formula, symmetry, theory, remark, result
LiAl2TaN4, Pmn2_1, DFT-r2SCAN, -, hydrostatic piezoelectric strain constant 3.1 pC/N; lowest principal piezoelectric d coefficient (E ∥ polar axis) -3.4 pC/N; maximum shear piezoelectric coefficient 10.2 pC/N; max. thickness-shear k² 7.6 %
NaCaMgAlS4, Pc, DFT-r2SCAN, relaxed again to a b axis 15% shorter than its try's, hydrostatic piezoelectric strain constant 25.1 pC/N; maximum shear piezoelectric coefficient 36.3 pC/N; max. thickness-shear k² 24.3 %
MgTiWO6, R3, DFT-r2SCAN, -, hydrostatic piezoelectric strain constant 10.7 pC/N; lowest principal piezoelectric d coefficient (E ∥ polar axis) 0.6 pC/N; maximum shear piezoelectric coefficient 126.2 pC/N; max. thickness-shear k² 57.2 %
CaMg5Ta2O2N6, Imm2, DFT-r2SCAN, -, hydrostatic piezoelectric strain constant 10.4 pC/N; maximum shear piezoelectric coefficient 162.4 pC/N; max. thickness-shear k² 61.6 %
LiBaMgGaS4, I-4, DFT-r2SCAN, -, hydrostatic piezoelectric strain constant 0.0 pC/N; maximum shear piezoelectric coefficient 18.1 pC/N; max. thickness-shear k² 5.1 %
MgAl2HfN4, Pc, DFT-r2SCAN, -, hydrostatic piezoelectric strain constant 4.2 pC/N; maximum shear piezoelectric coefficient 18.3 pC/N; max. thickness-shear k² 18.6 %
Sc4Ti3O12, R3m, DFT-r2SCAN, -, hydrostatic piezoelectric strain constant 9.4 pC/N; lowest principal piezoelectric d coefficient (E ∥ polar axis) -5.9 pC/N; maximum shear piezoelectric coefficient 16.0 pC/N; max. thickness-shear k² 5.3 %
Ba2Zn5O7, Cmc2_1, DFT-r2SCAN, -, hydrostatic piezoelectric strain constant 2.0 pC/N; lowest principal piezoelectric d coefficient (E ∥ polar axis) -1.8 pC/N; maximum shear piezoelectric coefficient 5.7 pC/N; max. thickness-shear k² 1.0 %
scandium aluminate, R3c, DFT-r2SCAN, -, hydrostatic piezoelectric strain constant 9.1 pC/N; lowest principal piezoelectric d coefficient (E ∥ polar axis) -0.5 pC/N; maximum shear piezoelectric coefficient 7.8 pC/N; max. thickness-shear k² 4.6 %
Hf3GeO8, I-42m, DFT-r2SCAN, -, hydrostatic piezoelectric strain constant 0.0 pC/N; maximum shear piezoelectric coefficient 165.9 pC/N; max. thickness-shear k² 66.2 %
MgBeGeSiN4, Pc, DFT-r2SCAN, -, hydrostatic piezoelectric strain constant 1.1 pC/N; maximum shear piezoelectric coefficient 5.1 pC/N; max. thickness-shear k² 4.3 %
SiC3, P6_3mc, DFT-r2SCAN, -, hydrostatic piezoelectric strain constant 0.1 pC/N; lowest principal piezoelectric d coefficient (E ∥ polar axis) -0.1 pC/N; maximum shear piezoelectric coefficient 3.4 pC/N; max. thickness-shear k² 0.3 %
aluminum nitride, Pmn2_1, DFT-r2SCAN, -, hydrostatic piezoelectric strain constant 0.5 pC/N; lowest principal piezoelectric d coefficient (E ∥ polar axis) -1.1 pC/N; maximum shear piezoelectric coefficient 3.0 pC/N; max. thickness-shear k² 1.5 %
r-BN, R3m, DFT-r2SCAN, -, hydrostatic piezoelectric strain constant 3.3 pC/N; lowest principal piezoelectric d coefficient (E ∥ polar axis) 0.0 pC/N; maximum shear piezoelectric coefficient 3.3 pC/N; max. thickness-shear k² 0.7 %
Zn8(NH2)8ClF7, P1, DFT-r2SCAN, -, hydrostatic piezoelectric strain constant 18.3 pC/N; maximum shear piezoelectric coefficient 39.8 pC/N; max. thickness-shear k² 15.5 %
chalcopyrite CaGeN2, -, DFT-r2SCAN, -, hydrostatic piezoelectric strain constant 0.0 pC/N; maximum shear piezoelectric coefficient 227.5 pC/N; max. thickness-shear k² 40.8 %; thin-film sensor figure of merit (FOM) under substrate clamping 22.7 GV/m
aluminium oxyhydroxide, R3m, DFT-r2SCAN, -, hydrostatic piezoelectric strain constant 17.2 pC/N; lowest principal piezoelectric d coefficient (E ∥ polar axis) 1.1 pC/N; maximum shear piezoelectric coefficient 11.0 pC/N; max. thickness-shear k² 23.1 %
barium selenite, R3m, DFT-r2SCAN, -, hydrostatic piezoelectric strain constant 68.3 pC/N; lowest principal piezoelectric d coefficient (E ∥ polar axis) -21.8 pC/N; maximum shear piezoelectric coefficient 104.5 pC/N; max. thickness-shear k² 32.4 %
Na5LiAl2F12, R3, DFT-r2SCAN, -, hydrostatic piezoelectric strain constant 13.4 pC/N; lowest principal piezoelectric d coefficient (E ∥ polar axis) -6.5 pC/N; maximum shear piezoelectric coefficient 25.6 pC/N; max. thickness-shear k² 14.2 %
BaCdGeS4, Ama2, r2SCAN+rVV10, -, hydrostatic piezoelectric strain constant 5.0 pC/N; lowest principal piezoelectric d coefficient (E ∥ polar axis) 0.0 pC/N; maximum shear piezoelectric coefficient 8.8 pC/N; max. thickness-shear k² 2.1 %
Zn(OH)2·H2O, P31c, DFT-r2SCAN, -, hydrostatic piezoelectric strain constant 8.4 pC/N; lowest principal piezoelectric d coefficient (E ∥ polar axis) -0.9 pC/N; maximum shear piezoelectric coefficient 8.1 pC/N; max. thickness-shear k² 1.7 %
Mg2TaN3, Cmc2_1, DFT-r2SCAN, -, hydrostatic piezoelectric strain constant 6.1 pC/N; lowest principal piezoelectric d coefficient (E ∥ polar axis) -11.3 pC/N; maximum shear piezoelectric coefficient 28.5 pC/N; max. thickness-shear k² 22.1 %
TaO(AsO4), Cmc2_1, DFT-r2SCAN, -, hydrostatic piezoelectric strain constant 5.7 pC/N; lowest principal piezoelectric d coefficient (E ∥ polar axis) 0.4 pC/N; maximum shear piezoelectric coefficient 2.8 pC/N; max. thickness-shear k² 0.1 %
wurtzite magnesia, P6_3mc, DFT-r2SCAN, -, hydrostatic piezoelectric strain constant 10.3 pC/N; lowest principal piezoelectric d coefficient (E ∥ polar axis) -15.9 pC/N; maximum shear piezoelectric coefficient 45.8 pC/N; max. thickness-shear k² 45.2 %; thin-film sensor figure of merit (FOM) under substrate clamping 25.4 GV/m